Calculations on a two-dimensional structure of TiMnCl6 (under an in-plane biaxial strain of +1.2%) with CHGNet 0.3.0 (machine-learned potential) yield an E_strained − E_unstrained of 1.190 meV per atom and an average in-plane stress σ_2D (+ tensile, − compressive) of 0.319 N/m. With SevenNet-0 (machine-learned potential), we obtain for SnTiCaPbO6 [I-4] a ΔE_f of -2.28 eV/atom. With DFT (LDA), we obtain for Sr3MgPtO6 [R-3c] (+1.6% uniaxial strain along [1-100]) a calculated direct band gap of 2.731 eV. Calculations on AlGa3As3Sb [Cm] (+0.8% uniaxial deformation along [001]) with GFN1-xTB (tight binding) yield an E_strained − E_unstrained of 0.345 meV per atom and an applied uniaxial stress (σ > 0 for tension) of 0.587 GPa. Calculations on VWHf2O8 [Cmmm] with PET-OMat-S (machine-learned potential) yield a bulk elastic modulus of 207 GPa. With DFT (PBE), we obtain for ZnSnO2 [R3m] a min. optical phonon freq. at Γ (imag. as negative) of 58.47 cm^-1. Calculations on Ta2HfC2Si [P3m1] with DFT (PBE) yield a mean atomic volume of 13.7 Å^3/atom. Calculations on Al4PAs2Sb [P3m1] (in the Ga4PAs2Sb lattice) with GFN1-xTB (tight binding) (remark: without LO-TO splitting) yield a top zone-centre optical mode of 353 cm^-1. With DFT (LDA), we obtain for a sheet of InGe2SbS5 (+2.4% biaxial strain in its plane) (remark: doubtful) an E_vac − E_VBM of 5.95 eV. With PBE+D4+SOC, we obtain for Hg2STe [P-4m2] a mean atomic volume of 30.2 Å^3/atom. Calculations on TiSiSb2O [Cm] with hybrid DFT (HSE06) yield a calculated band-gap energy of 0.00 eV. Calculations on ZrHfS4 [P2/m] with WC yield a hole effective mass (harmonic mean over directions) of 0.615 m_0. Calculations on Cd2SeTe [R3m] with MACE-MPA-0+D3(BJ) (machine-learned potential) yield a mean atomic volume of 31.9 Å^3/atom. Calculations on Ti4CaSrBa2O12 [I4/mmm] (-2% isotropic strain within the (110) plane) with r2SCAN+rVV10 yield a mean atomic volume of 11.8 Å^3/atom. With PBE+SOC, we obtain for fluorite-type Sn2Pt (-2.4% isotropic strain within the (001) plane) a calculated band-gap energy of 0.00 eV. Calculations on HgSn4S5 [I4/mmm] with DFT (PBE) yield a ΔE_f of -0.33 eV/atom.